Calculated properties

InGaZnO4 (R3m) with Zr on 4% of the Ga sites (4.9×10²⁰ cm⁻³) (crystal with Ga and Zn in separate layers, periodic array of neutral dopants, at the undoped r2SCAN lattice, no spin-orbit coupling) was studied in LAK on r2SCAN geometries (remark: not checked against measurements), where its mean energy of the Zr d level in the conduction band (above the valence band edge) equals 4.88 eV, its bottom of the Zr d level in the conduction band (above the valence band edge) equals 4.76 eV, its top of the Zr d level in the conduction band (above the valence band edge) equals 5.03 eV, its filling of the Zr d level in the conduction band equals 0.0 % and its share on Zr of the Zr d level in the conduction band equals 58 %.
Zr-doped β-Ga2O3 (C2/m, 2.5% of Ga sites substituted, 9.5×10²⁰ cm⁻³) (periodic neutral impurity centers, 6 O in the first coordination shell, pristine r2SCAN lattice vectors, non-SOC calculation) was studied in r²SCAN (remark: not checked against measurements), where its mean energy of the Zr d level in the conduction band (above the valence band edge) equals 5.14 eV, its bottom of the Zr d level in the conduction band (above the valence band edge) equals 4.80 eV, its top of the Zr d level in the conduction band (above the valence band edge) equals 5.42 eV, its filling of the Zr d level in the conduction band equals 0.0 % and its share on Zr of the Zr d level in the conduction band equals 66 %.